DFT results

Formula, Space group, Case, Theory, Result
ordered KZr₀.₅Ti₀.₅O₃, "Cm, monoclinic", "uniaxially strained by +1.6% along [100], zero transverse strain", DFT-PBEsol, "energy relative to the unstrained cell 1.541 meV/atom; uniaxial stress, positive in tension 2.314 GPa"
CoNi₅, "P4/mmm, tetragonal", "+1.5% biaxial strain in (001), no Poisson relaxation", PET-OMat-S (machine-learned potential), "energy relative to the unstrained cell 6.292 meV/atom; mean in-plane stress, positive in tension 5.966 GPa"
Co₃MoSi₄, "R3, rhombohedral", "+3% biaxial strain in (101̄0), no Poisson relaxation", MACE-MPA-0 (machine-learned potential), "energy relative to the unstrained cell 29.04 meV/atom; mean in-plane stress, positive in tension 12.03 GPa"
Al₂Ru, "I4/mmm, tetragonal", under uniaxial strain of -0.5% in the [001] direction, revTPSS, "energy relative to the unstrained cell 0.238 meV/atom; uniaxial stress, positive in tension -1.107 GPa"